Simulation summary

ordered Ta0.5Nb0.5Se0.5S0.5Te, atomically thin sheet | PBE | ΔE_mix vs. isostructural 2D TaNbSe2Te2 and 2D TaNbS2Te2: -1.450 meV/atom